Calculated properties

LDA predicts that stannite Cu₂S₄SiZn has an E_form of -0.68 eV atom⁻¹.
SevenNet-0 (machine-learned potential) gives ordered Ta₀.₅Nb₀.₅Co₂ [P-6m2] a bulk modulus B_0 of 217 GPa.
r2SCAN gives ordered Sn₀.₆₂₅Ge₀.₃₇₅ [Cm] (+3% uniaxial strain along [010], other dimensions held) an average nearest-neighbour interatomic distance of 2.661 angstrom, a min. Sn–1NN distance of 2.662 angstrom and a d_max from Sn to its first coordination shell of 2.859 angstrom.
PBEsol predicts that HfO₆PbZn₂ [R3] has an average electron effective mass of 0.28 m0.
PBE+U predicts that double perovskite Ba₂MoNiO₆ [Fm-3m] has an E_form of -2.52 eV atom⁻¹.
r2SCAN predicts that CdGa₂S₄ [Fd-3m] has a computed E_g of 1.94 eV. In experiments on CdGa2S4 (defect chalcopyrite, I-4), the band gap is 3.44 eV (298 K).
r2SCAN predicts that ordered Pd₂Si₀.₅Ge₀.₅ [P-6m2] (remark: doubtful: it includes the strain energy of another functional's geometry) has an E_form of -0.41 eV atom⁻¹.
PBE predicts that AlO₆Pb₂Ta [Pmm2] has an E_form of -2.21 eV atom⁻¹.
PET-MAD-S 1.6 (machine-learned potential) predicts that HgZnSe2 [P63mc] (P3m1 order with 50% unlike pairs) has a mean atomic volume of 26.1 Å³/atom.
GFN1-xTB (tight binding) gives Ga4PAs3 [Cm] a wavenumber of the lowest-lying optical phonon at the Brillouin zone centre (negative if imaginary) of 51.12 cm^-1.
PBE gives Y2ZrN2S2 [P-6m2] a hole effective mass (harmonic mean over directions) of 0.261 m0.
SCAN gives cubic ILi a computed E_g of 5.01 eV. Measurements on ILi (Fm-3m) find a band gap of 6.1 eV (rock salt, mostly low-temperature values).
LDA predicts that ordered CdSe₀.₂₅Te₀.₇₅ [Pmm2] (-4.5% biaxial strain in the (100) plane) has a computed E_g of 0.21 eV.
PBEsol predicts that CdInNi₂Zr [Cmmm] has a d_max from Cd to its first coordination shell of 2.724 angstrom.
r2SCAN predicts that ScCu2InO4 [C2/m] has an average electron effective mass of 0.53 m0.
r2SCAN gives C₄Ge₂Sn₃Ta₃ [P3m1] (remark: doubtful: it includes the strain energy of another functional's geometry) an E_form of 0.49 eV atom⁻¹.